DFT results

- ordered Sn0.5Ge0.5O2 (space group I41/a): r2SCAN meta-GGA incompressibility 196 GPa
- Ba3ThTl2Pb6 (space group P-3m1): r²SCAN+rVV10 incompressibility 39 GPa